{"formula": "Zr5Te6", "sg": "P-3m1", "xc": "r2SCAN+SOC", "remark": "doubtful: it includes the strain energy of another functional's geometry", "formation enthalpy [eV per atom]": -1.03}
{"formula": "Pt4PdYb", "sg": "Cmmm, orthorhombic", "xc": "DFT (PBEsol)", "remark": "4f levels left out", "computed band gap [eV]": 0.00}